Computed values

PtCo3Ni [R3m], -0.75% uniaxial strain along [010] by HSEsol → magnetic moment 1.44 μB/atom
Heusler FeCo2Ge [Fm-3m] by SOGGA → magnetic moment 1.35 μB/atom [measured: saturation moment per atom = 1.48 μB (Heusler)]